Simulation summary

We ran LDA on trigonal HfMoS3Te in P3m1 and found that its mean atomic volume is 20.1 Å³/atom.

When orthorhombic HgZn4Se4Te in Imm2 is calculated with PBEsol, the mean atomic volume is 24.6 Å³/atom.